Crystal & Symmetry & Functional & r2SCAN mean in-plane electron effective mass me* [m_e] \\
\hline
orthorhombic GaSeCl & Pnnm & derived from a calculation of effective masses (r²SCAN on HSE06+D3's structure, without spin-orbit coupling) & 0.27 \\
hexagonal MoSe2 & P6_3/mmc & derived from a calculation of effective masses (r²SCAN on HSE06+D3's structure, without spin-orbit coupling) & 0.54 \\
InTeI & Pca21 & derived from a calculation of effective masses (r²SCAN on HSE06+D3's structure, without spin-orbit coupling) & 0.65 \\
HfNCl & R-3m & derived from a calculation of effective masses (r²SCAN on HSE06+D3's structure, without spin-orbit coupling) & 0.59 \\